Computed values

[DFT (r2SCAN)] CoPtGe4 [R-3m]: interband ε2 (0.5 eV) = 54, interband ε2 (0.75 eV) = 48, interband ε2 (1 eV) = 37, interband ε2 (1.25 eV) = 27, interband ε2 (1.5 eV) = 22, interband ε2 (2 eV) = 20
[DFT (r2SCAN)] Ti2Cu3Al [P63/mmc]: magnetisation = 0.43 T, spin polarisation at Fermi level = 4 %
[DFT (r2SCAN)] Co4 Ge3 La2 Sb1 [P4mm, No. 99], 121Sb Mössbauer spectroscopy: isomer shift against InSb (Sb) = 1.80 mm/s, quadrupole coupling (Sb) = -7.04 mm/s, field gradient Vzz (Sb) = 16.0 ×10²¹ V/m², field gradient's asymmetry (Sb) = 0.06
[DFT (r2SCAN)] La2 P4 Rh3 Zn1 [P-4m2, No. 115]: mean interband ε2 from 800 to 2500 nm = 23
[DFT (r2SCAN)] Co2 La5 Mg1 [Immm, No. 71]: width of hyperbolic range = 0.00 eV, mean interband ε2 from 800 to 2500 nm = 45
[DFT (r2SCAN)] Cu1 Ge1 P2 [I-42d, No. 122]: states at the Fermi level per eV per atom of its element (Cu 3d) = 0.45, states at the Fermi level per eV per atom of its element (Ge 4s) = 0.022, states at the Fermi level per eV per atom of its element (Ge 4p) = 0.13, states at the Fermi level per eV per atom of its element (P 3p) = 0.70
[DFT (r2SCAN)] Mn3 Na4 S8 Ta1 [R-3m, No. 166]: plasma frequency = 1.57 eV, rms Fermi velocity = 2.39 ×10⁵ m/s, resistivity times mean free path = 51.5 ×10⁻¹⁶ Ω m², lowest plasma frequency = 0.56 eV, highest plasma frequency = 1.89 eV, resistivity times mean free path along best axis = 36.6 ×10⁻¹⁶ Ω m²
[r2SCAN+U] Ba8 Fe8 O21 [P1, No. 1]: electron effective mass = 4.10 m_e
[r2SCAN with spin–orbit coupling] glaserite-type Tl2MoO4 [P-3m1]: valence spin splitting = 0.00 meV, valence spin splitting coefficient α = 0.00 eV Å, conduction spin splitting = 0.00 meV, conduction spin splitting coefficient α = 0.00 eV Å
[DFT (r2SCAN)] C1 La1 [C2/m, No. 12]: unscreened plasma energy of free electrons = 2.74 eV, least unscreened plasma energy over polarisations = 2.45 eV, lowest plasmon = 12.90 eV, plasmonic quality −ε1/ε2 at 633 nm = 0.05, sunlight absorbed by an opaque piece = 49 %, daylight through a 10 nm film = 39 %
[DFT (r2SCAN)] Cu1 In2 Ti1 [P4/mmm, No. 123]: wavelength (dip in reflectance) = 450 nm, reflectance (dip in reflectance) = 42 %
[r2SCAN+rVV10] orthorhombic hexachloroethane: distance to the next valence band = 0.00 eV
[DFT (r2SCAN)] Pt3 Rh1 Sb8 [R-3, No. 148]: colour CIELAB (L*) = 80, colour CIELAB (a*) = -1, colour CIELAB (b*) = -1, colour CIELAB (C*) = 2
[r2SCAN+rVV10] Ba2 Cl8 Np1 [C2/m, No. 12]: formation energy = -2.62 eV/atom
[GW (G0W0 from r2SCAN)] La2Zr2O7 [Cmc21]: quasiparticle weight at valence top = 0.76, quasiparticle weight at conduction bottom = 0.81
[DFT (r2SCAN)] Hf4MnCu [P4/mmm]: permittivity at 633 nm (ε1) = -1.8, permittivity at 633 nm (ε2) = 20